Crystal; Case; Method; Result
Mg in place of Ga paired with O in place of N at the 180° domain wall on (10-10) in wurtzite GaN; the zigzag inversion boundary IDB*, charge 0, defect at (0.333, 0.667, 0) and (0.333, 0.667, -0.5) of the non-polar parent's cell, one defect per 99 Å² of wall; r2SCAN+rVV10; "shortest bond length of Mg at its most favourable position at the domain wall 2.01 Å; Mg Bader charge at the energetically favored wall site 1.70 e; shortest bond length of O at its most favourable position at the domain wall 1.98 Å; O Bader charge at the energetically favored wall site -1.42 e; smallest Mg bond length, lower-energy domain 2.01 Å; QTAIM (Bader) net charge of Mg in its favored domain 1.70 e"
complex of substitutional magnesium on the titanium site and one oxygen vacancy at a (100) 180° domain wall in tetragonal PbTiO3; with a and b clamped to SrTiO3, charge 0, defect at (0.5, 0.5, 0.5) and (0.5, 0.5, 0) of the non-polar parent's cell, one defect per 65 Å² of wall; r2SCAN+rVV10; "shortest bond length of Mg at its most favourable position at the domain wall 1.96 Å; Mg Bader charge at the energetically favored wall site 1.75 e; smallest Mg bond length, lower-energy domain 2.01 Å; QTAIM (Bader) net charge of Mg in its favored domain 1.75 e"